DFT results

Neutral Ga on the Te site in a sheet of GaHgITe (36-atom cell) was studied in HSE06 hybrid DFT (remark: doubtful), where its ionization potential equals 5.08 eV.
Within optPBE-vdW, neutral Se on the Si site (next to 2 Se and 2 Si) in a sheet of SeSi2 (24-atom cell) (remark: doubtful) is found to have an ionization potential of 4.93 eV.
Within vdW-DF3-opt2, a sheet of PbSnSe2 (remark: doubtful) is found to have an ionization potential of 5.90 eV.
Within HSE12s, I5K3Na2(010) surface [#71] (10.3 Å film) is found to have an ionization potential of 6.43 eV.
Within DFT (PBEsol), the (11-20) surface of Ba2SnTe3 [P-3m1] (7.1 Å film) is found to have an ionization potential of 3.60 eV.
AsCdGeP(010) surface [#9] (8.2 Å film) was studied in HSEsol, where its ionization potential equals 5.58 eV.
Within r2SCAN meta-GGA, a (110)-cut slab of Cs2H6NaSc (about 9 Å thick, with Br for the outermost H) is found to have an ionization potential of 4.89 eV.
Within WC, RbSbTe2(11-20) surface [#160] (8.9 Å film) is found to have an ionization potential of 4.01 eV.